Computed values

MoTaS3Se [Cm] by HISS → computed band gap 0.0 eV
Pd12WV2 [I4/m] by PET-OMat-S (machine-learned potential) → elastic Debye temperature 328.1 K
IrRhZnSi [F-43m], (110) surface, 10.4 Å film by BEEF-vdW (remark: doubtful: it includes the strain energy of another functional's geometry) → surface energy 1.1 J/m²
LuLaO2 [R-3m], (11-20) surface, 8.4 Å film by DFT-HSE06 → work function 3.0 eV
ordered SnS0.75Se1.25 [P3m1], P substitutional on Se (PSe) (site 2 of 5), 1 of 15 replaced by r²SCAN+D3(BJ) → net spin moment of the cell 1 μB, largest spin moment on one atom 0.286 μB
MgRuGa [Amm2], (100) surface, 6.3 Å film by DFT-r2SCAN → density of states within about 0.2 eV of the Fermi level 0.725 states/eV per atom
Y6SbP2Se3 [P-1], Br substitutional on P (BrP), 1 of 6 replaced by vdW-DF-C09 (remark: doubtful: it includes the strain energy of another functional's geometry) → substitution energy 1.0 eV
ordered Hf1.5Zr0.5N [C2/m] by mBEEF → density of states within about 0.4 eV of the Fermi level 0.646 states/eV per atom
TaWGe [P31m] by DFT-r2SCAN → density of states within about 0.4 eV of the Fermi level 0.376 states/eV per atom
LaVO4 [P4/nbm], (100) surface, 5.7 Å film by DFT (LDA) → electron affinity 4.1 eV
Al2GaZnMg [I4mm] by HSE12s → density of states within about 0.4 eV of the Fermi level 0.206 states/eV per atom
Ni4Ti7Sc [Cm], dopants on nearby sites by HISS (remark: doubtful: it includes the strain energy of another functional's geometry) → interaction energy of the pair (negative for attraction) -0.229 eV
CsFeS2O8 [P-3] by DFT-HSE06 (remark: not the ground state) → computed gap between filled and empty levels 3.706 eV, largest spin moment on one atom 4.250 μB
CuRhMg4(100) surface [I422], thickness t = 12.6 Å by DFT-r2SCAN → work function 3.5 eV
SnMg4TeSe4 [Cm] by DFT-r2SCAN (remark: doubtful) → hole mass (harmonic mean over directions) 1.136 m_e
ZnCa2N2(100) surface [I4/mmm], thickness t = 7.1 Å by DFT-r2SCAN → mean distance to the nearest neighbour 1.991 Å, distance between the film's outermost nuclei 5.409 Å, shortest distance between two atoms 1.807 Å